{"compound": "BiInS3", "space_group": "P21/m", "system": "S on Bi's site", "method": "DFT-HSE06", "remark": "further charges may be stable", "transition level above valence band (+1/-1) [eV]": 0.86, "transition level below conduction band (+1/-1) [eV]": 1.11}
{"compound": "CaGa2O4", "space_group": "P21/c", "system": "O vacancy, site 4e at 0.03 0.53 0.82", "method": "DFT-HSE06", "remark": "further charges may be stable", "transition level above valence band (+2/0) [eV]": 2.77, "transition level below conduction band (+2/0) [eV]": 2.12}
{"compound": "monoclinic zirconium titanium oxide Zr5Ti7O24", "space_group": "Pc", "system": "Ti interstitial", "method": "r2SCAN with HSE06 band edges", "remark": "further charges may be stable", "transition level above valence band (+4/+3) [eV]": 3.53, "transition level below conduction band (+4/+3) [eV]": 1.31, "transition level above valence band (+3/+2) [eV]": 3.60, "transition level below conduction band (+3/+2) [eV]": 1.24, "transition level above valence band (+2/+1) [eV]": 3.98, "transition level below conduction band (+2/+1) [eV]": 0.85}
{"compound": "cubic Nb3Sb2Te5", "space_group": "I-43m", "system": "substitutional O on the Te site, Wyckoff position 12d at (0.25, 0.5, 0)", "method": "DFT-HSE06", "transition level above valence band (+1/0) [eV]": 0.41, "transition level below conduction band (+1/0) [eV]": 0.84, "transition level above valence band (0/-1) [eV]": 0.77, "transition level below conduction band (0/-1) [eV]": 0.48, "transition level above valence band (-1/-2) [eV]": 1.20, "transition level below conduction band (-1/-2) [eV]": 0.05}
{"compound": "GaAl2N3", "space_group": "Cc", "system": "Mg on Ga's site", "method": "DD-RSH-CAM", "remark": "further charges may be stable", "transition level above valence band (0/-1) [eV]": 1.22, "transition level below conduction band (0/-1) [eV]": 4.12}
{"compound": "zinc-blende boron nitride", "system": "substitutional Si on the B site next to a missing N atom", "method": "PBE0", "transition level above valence band (+2/+1) [eV]": 2.97, "transition level above valence band (+1/0) [eV]": 3.24, "transition level above valence band (0/-1) [eV]": 4.35, "transition level above valence band (-1/-2) [eV]": 4.94}
{"compound": "tetragonal Zn2SnO4 (dizinc stannate)", "space_group": "P4_122", "system": "substitutional Ho on the Zn site, multiplicity 4, Wyckoff letter c, fractional position 0.25, 0.25, 0.38", "method": "DFT-HSE06", "remark": "4f levels left out", "transition level above valence band (+1/0) [eV]": 3.29, "transition level below conduction band (+1/0) [eV]": 0.03}
{"compound": "Sr6ZrO8", "space_group": "Fm-3m", "system": "N on O's site, site 24e at 0.21 0 0", "method": "DFT-HSE06", "remark": "further charges may be stable", "transition level above valence band (+3/+1) [eV]": 1.38, "transition level below conduction band (+3/+1) [eV]": 3.92, "transition level above valence band (+1/0) [eV]": 1.51, "transition level below conduction band (+1/0) [eV]": 3.79, "transition level above valence band (0/-1) [eV]": 2.44, "transition level below conduction band (0/-1) [eV]": 2.86}